{"formula": "Ta3Be2", "sg": "P4/mbm", "case": "(110) top surface, current along [001], single crystal with fully diffuse surfaces", "xc": "r2SCAN + a Boltzmann size-effect model", "remark": "not checked against measurements; its bulk resistivity comes from a calculation that missed its lab check; the phonons aren't converged", "square-wire resistivity at 295 K (5 nm wide) [μΩ cm]": 31.1, "square-wire resistivity at 295 K (10 nm wide) [μΩ cm]": 26.1, "square-wire resistivity at 295 K (20 nm wide) [μΩ cm]": 23.6}
{"formula": "SrCu2Si2", "sg": "#139", "case": "(101) top surface, current in that plane and perpendicular to [010], single crystal with fully diffuse surfaces", "xc": "r2SCAN + a Boltzmann size-effect model", "remark": "not checked against measurements; its bulk resistivity comes from a calculation that missed its lab check", "square-wire resistivity at 295 K (5 nm wide) [μΩ cm]": 27.3, "square-wire resistivity at 295 K (10 nm wide) [μΩ cm]": 17.7, "square-wire resistivity at 295 K (20 nm wide) [μΩ cm]": 12.8}
{"formula": "Ni2B", "sg": "#140", "case": "(111) top surface, current in that plane and perpendicular to [10-1], single crystal with fully diffuse surfaces", "xc": "r2SCAN + a Boltzmann size-effect model", "remark": "not checked against measurements; its bulk resistivity comes from a calculation that missed its lab check", "square-wire resistivity at 295 K (5 nm wide) [μΩ cm]": 28.1, "square-wire resistivity at 295 K (10 nm wide) [μΩ cm]": 18.2, "square-wire resistivity at 295 K (20 nm wide) [μΩ cm]": 13.3}
{"formula": "delta-Ni5Ga3", "case": "(110) top surface, current in that plane and perpendicular to [001], single crystal with fully diffuse surfaces, with the a axis shorter than b", "xc": "r2SCAN + a Boltzmann size-effect model", "remark": "not checked against measurements; its bulk resistivity comes from a calculation that missed its lab check", "square-wire resistivity at 295 K (5 nm wide) [μΩ cm]": 38.9, "square-wire resistivity at 295 K (10 nm wide) [μΩ cm]": 26.4, "square-wire resistivity at 295 K (20 nm wide) [μΩ cm]": 20.1}
{"formula": "Ti2SnC MAX phase", "case": "(11-20) top surface, current in that plane and perpendicular to [1-100], single crystal with fully diffuse surfaces", "xc": "r2SCAN + a Boltzmann size-effect model", "remark": "not checked against measurements; its bulk resistivity comes from a calculation that missed its lab check", "square-wire resistivity at 295 K (5 nm wide) [μΩ cm]": 52.8, "square-wire resistivity at 295 K (10 nm wide) [μΩ cm]": 41.9, "square-wire resistivity at 295 K (20 nm wide) [μΩ cm]": 35.2}
{"formula": "Li2RhAl", "sg": "#216", "case": "(110) top surface, current in that plane and perpendicular to [1-10], single crystal with fully diffuse surfaces", "xc": "r2SCAN + a Boltzmann size-effect model", "remark": "not checked against measurements; its bulk resistivity comes from a calculation that missed its lab check", "square-wire resistivity at 295 K (5 nm wide) [μΩ cm]": 29.3, "square-wire resistivity at 295 K (10 nm wide) [μΩ cm]": 18.2, "square-wire resistivity at 295 K (20 nm wide) [μΩ cm]": 12.5}
{"formula": "YCo2B2", "sg": "#139", "case": "averaged over orientations, single crystal with fully diffuse surfaces", "xc": "RPBE + a Boltzmann size-effect model", "remark": "not checked against measurements; its bulk resistivity comes from a calculation that missed its lab check", "square-wire resistivity at 295 K (5 nm wide) [μΩ cm]": 45.6, "square-wire resistivity at 295 K (10 nm wide) [μΩ cm]": 29.1, "square-wire resistivity at 295 K (20 nm wide) [μΩ cm]": 20.9, "square-wire resistivity at 295 K (50 nm wide) [μΩ cm]": 16.2}
{"formula": "B20 RhSi", "sg": "P213", "case": "averaged over orientations, single crystal with fully diffuse surfaces", "xc": "r2SCAN + a Boltzmann size-effect model", "remark": "not checked against measurements; its bulk resistivity comes from a calculation that missed its lab check; leaves out conduction by topological surface states", "square-wire resistivity at 295 K (5 nm wide) [μΩ cm]": 225, "square-wire resistivity at 295 K (10 nm wide) [μΩ cm]": 147, "square-wire resistivity at 295 K (20 nm wide) [μΩ cm]": 106, "square-wire resistivity at 295 K (50 nm wide) [μΩ cm]": 80.4}
{"formula": "W", "case": "(001) top surface, current along [100], single crystal with fully diffuse surfaces", "xc": "r2SCAN + a Boltzmann size-effect model", "remark": "not checked against measurements", "square-wire resistivity at 295 K (5 nm wide) [μΩ cm]": 24.6, "square-wire resistivity at 295 K (10 nm wide) [μΩ cm]": 15.2, "square-wire resistivity at 295 K (20 nm wide) [μΩ cm]": 10.1}
{"formula": "LiPd", "sg": "#187", "case": "(10-11) top surface, current along [-12-10], single crystal with fully diffuse surfaces", "xc": "r2SCAN + a Boltzmann size-effect model", "remark": "not checked against measurements; its bulk resistivity comes from a calculation that missed its lab check", "square-wire resistivity at 295 K (5 nm wide) [μΩ cm]": 10.3, "square-wire resistivity at 295 K (10 nm wide) [μΩ cm]": 6.56, "square-wire resistivity at 295 K (20 nm wide) [μΩ cm]": 4.60}
{"formula": "hcp Mg", "sg": "#194", "case": "averaged over orientations, single crystal with fully diffuse surfaces", "xc": "r2SCAN + a Boltzmann size-effect model", "remark": "not checked against measurements", "square-wire resistivity at 295 K (5 nm wide) [μΩ cm]": 24.6, "square-wire resistivity at 295 K (10 nm wide) [μΩ cm]": 14.4, "square-wire resistivity at 295 K (20 nm wide) [μΩ cm]": 9.22, "square-wire resistivity at 295 K (50 nm wide) [μΩ cm]": 6.03}
{"formula": "SrNi3Ge2", "sg": "P63/mmc", "case": "(11-20) top surface, current along [1-100], single crystal with fully diffuse surfaces", "xc": "r2SCAN + a Boltzmann size-effect model", "remark": "not checked against measurements; its bulk resistivity comes from a calculation that missed its lab check", "square-wire resistivity at 295 K (5 nm wide) [μΩ cm]": 18.8, "square-wire resistivity at 295 K (10 nm wide) [μΩ cm]": 13.7, "square-wire resistivity at 295 K (20 nm wide) [μΩ cm]": 11.1}